RbSeO4 in P-1, on the lattice of KSeO4 / PBEsol+D3 / theoretical E_gap 3.4 eV
Al4MgAs4Se in R3m / PET-OMat-S (machine-learned potential) / arithmetic mean of the Voigt and Reuss shear moduli 33.03 GPa / VRH-averaged elastic modulus E 84.05 GPa / C11 114.9 GPa / C12 37.76 GPa / C13 31.43 GPa / C33 122.5 GPa
AsOF in P-1, at 2 GPa / DD-RSH-CAM / theoretical lowest direct bandgap 6.474 eV
Ta2SiC in Immm / PET-MAD-S 1.6 (machine-learned potential) (remark: without LO-TO splitting) / highest phonon wavenumber at q = 0 (without LO–TO splitting) 799 cm⁻¹
Ta2V in P-3m1 / DFT-HSE06 / theoretical E_gap 0.0 eV
Sn3GeS2Se6 in P3m1, -0.8% biaxial strain in the (0001) plane / HSE06+D3(BJ) / cell volume per atom 23 Å3/atom
Zr3VRu4 in Im-3m / DFT-HSE06 / theoretical E_gap 0.0 eV
Sn2Ag3Pd3 in P-6m2 / r²SCAN+rVV10 / density of states within about 0.2 eV of the Fermi energy 0.397 states/eV per atom
MoAs2 in C2/m, at 10 GPa / DFT-PBEsol / compression modulus 202 GPa
AlYLaIn in F-43m / DFT-PBEsol / E_f -0.5 eV/atom
GeC2N4 in Pn-3m, on the lattice of SiC2N4 / DFT-r2SCAN / lowest q = 0 optical phonon frequency ν_opt (minus sign if imaginary) -293.5 cm⁻¹
Al2AsSbO8 in Cmmm / DFT (LDA) / transverse acoustic velocity v_T in polycrystalline form 5.032 km s⁻¹ / Debye temperature from elastic constants 788.4 K